Cs4 I12 Mg3 Pb1 (space group R-3m)
functional: r²SCAN
ρ: 4.39 g/cc
formation energy ΔEcp relative to the most competing phases: 23 meV/atom
energy of cohesion: 2.68 eV per atom